## fluorinated α-Al2O3(0001), with 15.3 F per nm², reaction Al* + 3 F* + 2 SiBr4(g) → Al vacancy + AlFBr2(g) + 2 SiFBr3(g) at a top Al atom (originally bonded to 3 O and 3 F), 1.37 nm² cell
r²SCAN+rVV10 results
remark: this method missed its lab check on which materials etch
overall reaction energy per removed atom: 4.20 eV